AlBO3 (C2/c) by DFT-r2SCAN → crystallographic density D_x 3.81 g/cm3, cohesive energy (E_coh) 6.57 eV per atom
Pa2Cu (R-3m) by optB86b-vdW → crystallographic density D_x 13.59 g/cm3, D(E_F) 1.756 per eV per atom
trigonal rubidium hexafluorohafnate (Rb2HfF6) (No. 164) by r2SCAN+rVV10 → crystallographic density D_x 5.17 g/cm3, energy above the convex hull of competing phases 6 meV/atom, cohesive energy (E_coh) 5.26 eV per atom
ullmannite (nickel antimony sulfide) by DFT-r2SCAN → crystallographic density D_x 6.76 g/cm3, energy above the convex hull of competing phases -12 meV/atom, cohesive energy (E_coh) 3.73 eV per atom, D(E_F) 0.40 per eV per atom [observed: density 6.7 g/cm³ (ullmannite)]
orthorhombic LaCrOSe2 (No. 62) by DFT-r2SCAN → crystallographic density D_x 6.21 g/cm3, energy above the convex hull of competing phases -36 meV/atom, cohesive energy (E_coh) 5.23 eV per atom
orthorhombic Th2HfPt3Sn3 (No. 44) by DFT-r2SCAN → crystallographic density D_x 11.90 g/cm3, energy above the convex hull of competing phases 37 meV/atom, cohesive energy (E_coh) 6.12 eV per atom
orthorhombic ordered Cs0.25K0.5Li0.25Sn (No. 63) by DFT-r2SCAN → crystallographic density D_x 3.66 g/cm3, cohesive energy (E_coh) 2.51 eV per atom
RhPtGa2 (P21) by DFT-r2SCAN → crystallographic density D_x 12.55 g/cm3, energy above the convex hull of competing phases 46 meV/atom, cohesive energy (E_coh) 4.87 eV per atom, D(E_F) 0.46 per eV per atom
perovskite gadolinium manganite by r2SCAN+U → crystallographic density D_x 7.41 g/cm3, energy above the convex hull of competing phases -60 meV/atom
trigonal magnesium tetrafluoroborate (Mg(BF4)2) (No. 164) by vdW-DF-cx → crystallographic density D_x 2.73 g/cm3, energy above the convex hull of competing phases 36 meV/atom
hexagonal NaAuTe (No. 194) by r2SCAN+rVV10 → crystallographic density D_x 7.47 g/cm3, energy above the convex hull of competing phases 18 meV/atom, cohesive energy (E_coh) 3.05 eV per atom, D(E_F) 0.03 per eV per atom
tetragonal Cs2HgF4 (No. 139) by r2SCAN+rVV10 → crystallographic density D_x 5.91 g/cm3, energy above the convex hull of competing phases -5 meV/atom, cohesive energy (E_coh) 3.29 eV per atom
orthorhombic TlVWO6 (No. 46) by DFT-r2SCAN → crystallographic density D_x 6.68 g/cm3, energy above the convex hull of competing phases 6 meV/atom, cohesive energy (E_coh) 5.73 eV per atom
rhombohedral copper chromium diselenide (CuCrSe2) (No. 160) by DFT-r2SCAN → crystallographic density D_x 6.10 g/cm3, energy above the convex hull of competing phases 87 meV/atom, cohesive energy (E_coh) 3.64 eV per atom
hexagonal WOs3 (No. 194) by DFT-PBE → crystallographic density D_x 21.30 g/cm3, energy above the convex hull of competing phases -55 meV/atom, cohesive energy (E_coh) 8.46 eV per atom, D(E_F) 0.83 per eV per atom
tetragonal Ba2MnTaO6 (No. 139) by DFT-PBE → crystallographic density D_x 7.31 g/cm3, cohesive energy (E_coh) 6.14 eV per atom